When BeY$_2$Si$_2$ (C2/m) is calculated with r²SCAN, the energy of formation is -0.65 eV/atom.
In experiments on W2O5 (phase not stated), the formation enthalpy is -337.9 kcal/mol (298 K). When W2O5 (C2/c) is calculated with r2SCAN+U, the energy of formation is -2.07 eV/atom.
When In$_2$Cu$_3$Sb$_4$ (P3) is calculated with r2SCAN+rVV10, the energy of formation is -0.03 eV/atom.
When Ni$_5$B$_3$ (P$\bar{1}$) is calculated with r²SCAN, the energy of formation is -0.28 eV/atom.
When BiOS (Cmce) is calculated with r2SCAN+rVV10, the energy of formation is -0.89 eV/atom.
We ran r²SCAN on ZnNb (P4/mmm) and found that its energy of formation is -0.12 eV/atom.
When Hf$_2$S$_5$ (P2$_1$/m) is calculated with r2SCAN+rVV10, the energy of formation is -1.57 eV/atom.
When RbCr3O8 (P-3) is calculated with r²SCAN, the energy of formation is -2.06 eV/atom.
When ordered In$_{0.5}$Ga$_{0.5}$O (R$\bar{3}$m) is calculated with r²SCAN, the energy of formation is -1.44 eV/atom.
When Be$_3$Mn (Pmmn) is calculated with r²SCAN, the energy of formation is -0.11 eV/atom.
We ran r²SCAN on VTa$_3$ (Immm) and found that its energy of formation is 0.02 eV/atom.
We ran r²SCAN on Al$_2$Sr$_3$N$_4$ (Pnma) and found that its energy of formation is -1.20 eV/atom.
We ran r2SCAN+rVV10 on Sb$_2$B$_4$O$_{12}$C$_2$ (C2/c) and found that its energy of formation is -1.89 eV/atom.
When Sn$_2$AlCuP$_4$ (I$\bar{4}$) is calculated with r2SCAN+rVV10, the energy of formation is -0.27 eV/atom.
When InRhRuSb$_4$ (P2$_1$/c) is calculated with r2SCAN+rVV10, the energy of formation is -0.33 eV/atom.
When Zr$_4$V$_2$CH (Fd$\bar{3}$m) (non-spin-polarized) is calculated with r²SCAN, the energy of formation is -0.19 eV/atom.